First-principles data

Formula; Symmetry; Method; Average hole effective mass [m0]
Cu2BeSnTe4; I-4, tetragonal; r²SCAN+rVV10, averaged at 300 K; 0.42
Cs2MgFe(CN)6; Fm-3m; r²SCAN+rVV10, without spin-orbit coupling, averaged at 300 K, over all directions; 3.11
KLiSi2O5; P21, monoclinic; r²SCAN+rVV10, averaged at 300 K; 16.60
Cs3VSe4; I-43m, cubic; r²SCAN, averaged at 300 K, over all directions; 2.30
Cd3BeS4; I-42m; r²SCAN, averaged at 300 K, over all directions; 0.87
orthorhombic SnWO4; -; r²SCAN+rVV10, averaged at 300 K; 2.26
AgZn2InTe4; I-42m, tetragonal; r²SCAN+rVV10, without spin-orbit coupling, averaged at 300 K, over all directions; 0.48
Bi4Ta2O11; P-1, triclinic; r²SCAN, without spin-orbit coupling, averaged at 300 K; 5.09
Sr4Zr3TiO12; P-1, triclinic; r²SCAN+rVV10, without spin-orbit coupling, averaged at 300 K, over all directions; 3.40
MgTiN2; R-3m, rhombohedral; r²SCAN+rVV10, without spin-orbit coupling, averaged at 300 K, over all directions; 0.48
Ba2Bi2O5; P21/c, monoclinic; r²SCAN, averaged at 300 K, over all directions; 1.74
ilmenite-type ZnTiO3; R-3, rhombohedral; r²SCAN, averaged at 300 K, over all directions; 1.78